- Ca2N/1L-PdS2 junction: r2SCAN+rVV10 (remark: the sheet didn't stay whole) rigid work of separation 2.195 J/m2, height of the monolayer above the substrate surface 2.431 Å, WF of the contact 3.588 eV, sheet-induced vacuum level shift 0.901 eV
- monolayer MoSe2 on Pt(110): r2SCAN+rVV10 rigid work of separation 1.666 J/m2, height of the monolayer above the substrate surface 2.299 Å, WF of the contact 5.355 eV, sheet-induced vacuum level shift -0.667 eV